Computed values

B1 MgO, vacancy-scandium pair (VMg–ScMg), charge +1, spin 1, about C2v symmetry, nucleus: Mg with 6 O at 2.00 to 2.23 Å, 2.23 Å from the atom with the most spin, mean of 2 alike by HSE06 (remark: HSE06, which gave the structure, may spread the hole too far; the isotropic part lacks core polarization) => ²⁵Mg isotropic hyperfine coupling constant 2.82 MHz, ²⁵Mg axial hyperfine parameter b (A∥ = a + 2b) -0.40 MHz